When V6RhSi [Pm-3] is calculated with HISS, the D(E) averaged from about 0.2 eV below to about 0.2 eV above E<sub>F</sub> is 0.627 states/eV per atom.
When CaFePtSi2 [I-4m2] is calculated with MS1, the D(E) averaged from about 0.2 eV below to about 0.2 eV above E<sub>F</sub> is 0.354 states/eV per atom.